Simulation summary

## zincblende InP, point defect Al(i), charge +2, 1 unpaired electron, no free-carrier scattering, 1e20 defects/cm³
r2SCAN + T-matrix and Boltzmann transport results
remark: this method missed its lab check on dopants that give free carriers; the defect's scattering is probably a little low; leaves out scattering by the defect's spin or reorientation
lattice thermal conductivity at room temperature with defect scattering from force-constant changes only (defect mass neglected): 27.4 W/(m·K)

## theta-Al2O3 (C2/m), interstitial H, net spin 0 μB at charge +1 and 1 μB at charge 0
HISS results
remark: one charge is never the lowest (negative U); such values missed their lab check
reorganization energy in charge state +1, from the optimized geometry of charge state 0: 4.64 eV
Huang–Rhys factor on the q = +1 potential energy surface, starting from the q = 0 structure: 33
effective phonon energy ħΩ in charge state +1, along the +1/0 configuration coordinate: 147 meV
effective phonon energy ħΩ in charge state 0, along the +1/0 configuration coordinate: 77 meV
spectral width of the emission at T = 0 K (h⁺ capture, initial q = 0): 1.25 eV

## gaseous CFI, name: fluoroiodomethylene
binary-encounter-Bethe (BEB) theory on Hartree-Fock orbitals with an ωB97M-V threshold results
remark: this method missed its lab check
maximum total ionisation cross section by electron impact: 7.52 Å²

## 4H-CSi, point defect La(C), 4H polytype, hexagonal (h) C site, charge +2, 1 unpaired electron, La relaxed off the site, no free-carrier scattering, 1e20 defects/cm³, averaged over directions
PBEsol (partly with r2SCAN force constants) + T-matrix and Boltzmann transport results
remark: the same calculation in r2SCAN missed its lab check on dopants that give free carriers; the defect's scattering is probably a little low; leaves out scattering by the defect's spin or reorientation; from a small supercell, whose images affect the defect strongly; sensitive to a small gap between the defect's levels
lattice thermal conductivity at room temperature with defect scattering from force-constant changes only: 147 W/(m·K)

## indium zinc oxide (amorphous, 1 In per 3 Zn), Zn atom (bonded to 4 O; 3.88 Å from the defect) at an O vacancy with one H 3.0 Å away (charge -1; as H on metal; the missing O was bonded to 1 In and 3 Zn; the metals nearest to the vacant site are Zn at 1.4 Å, Zn at 1.5 Å, In at 2.1 Å, Zn at 2.5 Å and Zn at 3.2 Å)
LAK on r2SCAN geometries results
remark: such values missed their lab check; a learned potential made the glass; it may ionize in a larger cell; metals trap two of the electrons, and in HSE06 such forms are almost never as stable as charge +1
nuclear quadrupole coupling constant C_Q of ⁶⁷Zn: 21.3 MHz

## Nb on Mo's site beside O on Te's site in free-standing monolayer 2H-MoTe2
rev-vdW-DF2 results
remark: not checked against measurements
pair binding energy for neutral defects (energy cost of separating the pair): 0.32 eV

## substitutional Y on the Ta site in amorphous Ta39Al14N47, mean over sites
RPBE on r2SCAN geometries results
remark: not checked against measurements; a learned potential made the glass
substitution energy relative to bulk Y and bulk Ta: -0.48 eV

## indium zinc oxide (amorphous, 2 In per 1 Zn), Zn atom (bonded to 4 O at 1.97 to 2.12 Å), defect-free, quenched sample 8
LAK on r2SCAN geometries results
remark: such values missed their lab check; a learned potential made the glass
nuclear quadrupole coupling constant C_Q of ⁶⁷Zn: 10.7 MHz

## elementary step Mo(CO)2* → Mo(CO)* + CO* over Mo/Si-terminated MoSi2(110) (tetragonal phase)
rev-vdW-DF2 results
remark: this method puts whole depositions too far uphill
reaction energy for separately adsorbed reactants and products: 0.47 eV

## pristine (111) facet of bixbyite-phase In2O3, etch step *InCl2 + HCl(g) → *InCl2-Cl + H (on 1 O) (HCl splitting its H-Cl bond; once the site has reacted with 2 HCl), 1.78 nm² cell
r2SCAN+rVV10 results
remark: other bonds change too; the product isn't quite the equation's; the reference surface relaxed to a lower form
ΔZPE_rxn (separated reactants → product): 0.16 eV

## non-crystalline In–Ga–Zn oxide with [In]:[Ga]:[Zn] = 2:1:2, Ga atom (bonded to 4 O; 3.96 Å from the defect) at an O vacancy (charge 0; the missing O was bonded to 2 In and 1 Zn; nearest metals In at 1.7 Å, In at 1.9 Å, Zn at 2.0 Å, Zn at 2.9 Å and Ga at 3.6 Å)
r2SCAN meta-GGA results
remark: not checked against measurements; a learned potential made the glass; with the core hole its sign may differ
initial-state contribution to the Ga 1s binding energy shift from the average over Ga atoms in the defect-free film: -0.08 eV
initial-state contribution to the Ga 1s binding energy shift, referenced to the same atom with no defect present: 0.01 eV

## SF6 adsorbed on aminated monoclinic HfO2(001), with 3.8 bridging NH2 and 3.8 bridging OH per nm², coverage 0.95 per nm², intact
RPBE-D3//r2SCAN+rVV10 results
remark: not checked against measurements; the surface is metastable, as it has a lower form
Ead (negative values indicate attraction to the surface): -0.24 eV

## non-crystalline HfO2 layer over a non-crystalline InGaZn4O7 underlayer, Ga atom (bonded to 3 O at 1.82 to 1.96 Å and 1 Zn at 2.40 Å; 2.0 Å from the defect's centre; 2.6 Å into the amorphous InGaZn4O7 from the interface) at an O vacancy (charge 0; 2.0 Å into the amorphous InGaZn4O7 from the interface) in a stack
r2SCAN ΔSCF on HSE06 geometries results
remark: atoms' shifts narrowly missed their lab check; one small model of the interface; includes a wider rearrangement of the stack; atoms move off their sites
Ga 2p core-level shift with respect to the mean binding energy in the interior of a-InGaZn4O7 without the defect: -0.74 eV

## non-crystalline In–Ga–Zn oxide with [In]:[Ga]:[Zn] = 2:3:1, Ga atom (bonded to 4 O; 3.72 Å from the defect) at an O vacancy holding one H (charge +1; as H on metal; the missing O was bonded to 2 Ga and 1 Zn; nearest metals Ga at 1.7 Å, Zn at 2.2 Å, Ga at 2.2 Å, Zn at 2.8 Å and Ga at 3.2 Å)
r2SCAN meta-GGA results
remark: not checked against measurements; a learned potential made the glass; includes a lasting rearrangement of the glass; without the cell's charged background, about 0.2 eV higher per unit of positive charge; with the core hole its sign may differ
initial-state contribution to the Ga 1s binding energy shift from the average over Ga atoms in the defect-free film: 0.14 eV
initial-state contribution to the Ga 1s binding energy shift, referenced to the same atom with no defect present: 0.18 eV

## substitutional fluorine impurity (F_O) in amorphous In-Ga-Zn-O of composition In:Ga:Zn = 4:1:1, at an O site originally bonded to In at 2.05 Å, In at 2.18 Å, In at 2.26 Å, In at 2.46 Å
HISS results
remark: a learned potential made the glass; not checked against measurements; one site in one model
Fermi level, counted upwards from the conduction band minimum, at which the ion takes two electrons and parts into a neutral O vacancy and a distant ion (charge +1): 0.76 eV

## WCl5/Ge(100)-(2×1)-Cl (one Cl bonded to each dimer atom), coverage 0.78 per nm², intact
r2SCAN+rVV10 results
Bader net charge on the adsorbed molecule or its fragments: -0.08 e
vacuum level shift upon adsorption: 0.22 eV
modulus of the adsorbate's Hirshfeld-projected spin magnetic moment: 0.95 Bohr magnetons

## the reaction IrF6* → IrF5* + F* on Ir(111) precovered with 21.3 B per nm², 1.03 nm² cell
RPBE//rev-vdW-DF2 results
remark: the surface itself rearranges; the search may have missed a lower arrangement of the layer
energy of the activated complex relative to the reactant in the gas phase: -3.78 eV

## t-phase HfO2 (space group P42/nmc) with 6.25 cation% Ba and 6.25 cation% W, stress-free, one quasi-random Hf28Ba2W2O64 cell
DFT-LDA results
remark: the same calculation in r2SCAN+rVV10 missed its lab check; the tetragonal cell is distorted, and is tetragonal only on average
mean static relative permittivity at constant strain: 38.4
minimum principal value of the static relative permittivity tensor at fixed strain: 24.5
second-largest principal static permittivity at constant strain: 39.2
maximum principal value of the clamped static dielectric tensor (constant strain): 51.6

## pristine GaAs (110) facet, surface As atom (bonded to 2 Ga, and to O of the adsorbate; 0.2 Å above the adsorbate-free surface's top heavy atom) beside intact adsorbed RuO4, coverage 0.74 per nm²
r2SCAN ΔSCF on r2SCAN+rVV10 geometries results
remark: its lab check passed, but had no case like this; partly dissociated, with a bond stretched by over 18%; its calibration, in a metal, may not carry over; a bond of the surface opens
As 3d5/2 BE (vs. E_vac of the adsorbate-free surface, one-point calibration to experiment): 46.19 eV

## AlNi3 (Pm-3m), N(i) diffusion, under 1 bar each of NH3 and H2, as if the solution stayed dilute and no compound formed
r2SCAN + harmonic transition-state theory results
remark: not checked against measurements; run without spin, though r2SCAN would give the crystal moments
base-10 logarithm of the permeability in atoms per meter per second at 100 °C: -12.5
base-10 logarithm of the permeability in atoms per meter per second at 400 °C: 3.9

## the second transition state in the aqueous oxidation of the Si-C bond of Si(OH)2F-CH3 (a cluster model of a low-k organosilicate) by H2O2, 3 further explicit waters, etchant at 1 mol/L, multistep oxidation; at this point: C-O forms, Si-C breaks and O-O breaks
B3LYP-D4/C-PCM results
Si–C_LG distance (LG: leaving group): 1.978 Å
imaginary frequency magnitude: 545 1/cm

## cleavage of Si2Cl6* to 2 SiCl3* on Ni/Si-terminated NiSi(111) at 6.9 CO nm⁻² precoverage, 1.16 nm² cell
RPBE//rev-vdW-DF2 results
remark: the surface itself rearranges; only an estimate, as no saddle converged; the clean surface's value is doubtful; it binds differently on the clean surface
difference in gas-referenced transition-state energy between the covered and clean surfaces (covered − clean): 3.05 eV

## beta-Ga2O3 (C2/m), N on O's site next to interstitial H, on the O site with 3 Ga neighbours at a mean 1.87 Å, net spin 1 μB at charge +1 and 0 μB at charge 0, in a metastable form at charge 0
HSE06 + one-dimensional multiphonon theory results
remark: one charge is never the lowest (negative U); other routes probably dominate; such values missed their lab check badly, and real capture can be far faster
σn (direct multiphonon, 300 K, q = +1): 3e-17 cm²
σn (direct multiphonon, 150 K, q = +1): 4.6e-17 cm²
σn (direct multiphonon, 450 K, q = +1): 2.5e-17 cm²
direct multiphonon electron capture coefficient at room temperature for the defect in charge state +1: 6.7e-10 cm³/s
apparent activation energy for thermally activated electron capture, from σn(T) near 300 K, capture at charge +1: -0.01 eV

## an O vacancy with added 2 H near the interface of amorphous SiO2 on β-Ga2O3(-201), 1.0 Å into the β-Ga2O3 from interface 1
HSE06 hybrid DFT results
remark: one site in one model; the passivant doesn't stay bonded at the defect; includes a wider rearrangement of the stack; not checked against measurements
binding energy (positive if bound) relative to 2 separate atoms of interstitial H 5.9 Å into the amorphous SiO2 (Fermi level at the VBM of β-Ga2O3): -0.15 eV
binding energy (positive if bound) relative to 2 separate atoms of interstitial H 5.9 Å into the amorphous SiO2 (Fermi level at mid-gap of β-Ga2O3): -0.15 eV